| compound | symmetry | case | theory | remark | result |
|---|---|---|---|---|---|
| Cd4Al6O12Te(100) surface | I-43m | terminated by a half layer of Al, with 2 Cd beneath | DFT (r2SCAN) | - | filled surface states above valence top 1.75 eV; tensile surface stress averaged over directions -2.2 N/m |
| tricalcium disilicate (Ca3Si2O7) | P21/c | (001) slab, O-terminated, with Ca and SiO2 beneath | DFT (r2SCAN) | - | filled surface states above valence top 0.62 eV; empty surface states below conduction bottom 0.22 eV; tensile surface stress averaged over directions 1.3 N/m |
| Zr2Pd2GaBi | I-42d | (110) surface, ending in Zr2Pd2GaBi over Zr2Pd2GaBi | DFT (r2SCAN) | - | filled surface states above valence top 0.26 eV; empty surface states below conduction bottom 0.18 eV; tensile surface stress averaged over directions 0.6 N/m |
| Nd3CuGeS7(11-20) surface | P63 | Nd-terminated, with NdS beneath | DFT (r2SCAN) | 4f levels left out | filled surface states above valence top 0.44 eV; empty surface states below conduction bottom 0.54 eV; tensile surface stress averaged over directions 0.3 N/m |
| CaV2O4 | C2221 | (130) surface, ending in CaO over 2 O | r2SCAN+U | - | filled surface states above valence top 0.22 eV; empty surface states below conduction bottom 0.12 eV; tensile surface stress averaged over directions 2.0 N/m |
| LiReO4 | P-1 | (01-1) surface, ending in O over 2 O | DFT (r2SCAN) | - | filled surface states above valence top 0.24 eV; tensile surface stress averaged over directions 0.5 N/m |
| InNbF6(110) surface | Fm-3m | terminated by 2 F, with InNbF2 beneath | DFT (r2SCAN) | - | filled surface states above valence top 0.50 eV; tensile surface stress averaged over directions 0.3 N/m |
| Ruddlesden–Popper NaLaTiO4(102) surface | - | Na-terminated, with O beneath | DFT (r2SCAN) | - | filled surface states above valence top 0.27 eV; empty surface states below conduction bottom 0.24 eV; tensile surface stress averaged over directions 1.3 N/m |
| praseodymium oxyselenide (Pr2O2Se) | P-3m1 | (01-11) slab, O-terminated, with Pr beneath | DFT (r2SCAN) | 4f levels left out | filled surface states above valence top 0.21 eV; tensile surface stress averaged over directions 1.1 N/m |
| common salt (NaCl) | - | (110) slab, NaCl-terminated, with NaCl beneath | DFT (r2SCAN) | - | filled surface states above valence top 0.50 eV; empty surface states below conduction bottom 0.26 eV; tensile surface stress averaged over directions 0.3 N/m |
| Na2Mn(SO4)2(11-1) surface | C2/c | terminated by a half layer of O, with MnO3 beneath | r2SCAN+U | - | filled surface states above valence top 0.34 eV; empty surface states below conduction bottom 0.34 eV; tensile surface stress averaged over directions 0.8 N/m |
| Ba2PtHfO6(110) surface | Fm-3m | terminated by a half layer of O, with Ba2PtHfO2 beneath | DFT (r2SCAN) | - | filled surface states above valence top 0.21 eV; empty surface states below conduction bottom 1.12 eV; tensile surface stress averaged over directions 0.7 N/m |
| RbLiO | Pnma | (101) surface, ending in 2 Rb over O | DFT (r2SCAN) | - | filled surface states above valence top 0.35 eV; tensile surface stress averaged over directions 0.5 N/m |
| SmBS3(100) surface | Pna21 | terminated by a half layer of S, with Sm, B, S, S, S, S, B, Sm and 2 S beneath | DFT (r2SCAN) | 4f levels left out | filled surface states above valence top 0.37 eV; tensile surface stress averaged over directions 0.8 N/m |
| B-type scandium(III) oxide(100) surface | C2/m | terminated by a half layer of O, with ScO beneath | DFT (r2SCAN) | - | filled surface states above valence top 0.23 eV; tensile surface stress averaged over directions -0.5 N/m |
| SrBiTaO6(10-12) surface | P-31c | terminated by 2 O, with O beneath | DFT (r2SCAN) | - | filled surface states above valence top 0.40 eV; tensile surface stress averaged over directions 0.7 N/m |
| holmia (Ho2O3) | Ia-3 | (201) slab, O-terminated, with Ho, HoO2, 2 O and O beneath | DFT (r2SCAN) | 4f levels left out | filled surface states above valence top 1.11 eV; empty surface states below conduction bottom 0.70 eV; tensile surface stress averaged over directions -0.6 N/m |
| β-Ge3N4 | P63/m | (11-20) surface, ending in half a plane of N over Ge | DFT (r2SCAN) | - | filled surface states above valence top 0.95 eV; empty surface states below conduction bottom 0.97 eV; tensile surface stress averaged over directions 3.9 N/m |
| lithium nitrate (LiNO3) | R-3c | (10-11) slab, terminated by a half layer of LiO2, with NO beneath | DFT (r2SCAN) | - | filled surface states above valence top 0.26 eV; tensile surface stress averaged over directions 0.0 N/m |
| CsV3O6(SeO3)2(10-10) surface | P63 | terminated by 2 O, with O beneath | DFT (r2SCAN) | - | filled surface states above valence top 0.50 eV; empty surface states below conduction bottom 0.96 eV; tensile surface stress averaged over directions 0.2 N/m |
| SrIr2O6(0001) surface | P-31m | terminated by a half layer of Sr, with 3 O beneath | DFT (r2SCAN) | - | filled surface states above valence top 0.10 eV; tensile surface stress averaged over directions -0.8 N/m |
| bixbyite thulia(201) surface | - | terminated by O (out of TmO2), with Tm, TmO (out of TmO2) and 2 O beneath | DFT (r2SCAN) | 4f levels left out | filled surface states above valence top 1.42 eV; empty surface states below conduction bottom 1.68 eV; tensile surface stress averaged over directions -0.5 N/m |
| calcium carbonate (CaCO3) | P-1 | (-111) slab, terminated by 2 O, with O beneath | DFT (r2SCAN) | - | filled surface states above valence top 0.16 eV; tensile surface stress averaged over directions 0.9 N/m |
| lithium indium pyrophosphate (LiInP2O7) | P21 | (001) slab, terminated by a half layer of O, with PO, a half layer of O and O beneath | DFT (r2SCAN) | - | filled surface states above valence top 2.00 eV; empty surface states below conduction bottom 0.25 eV; tensile surface stress averaged over directions 0.0 N/m |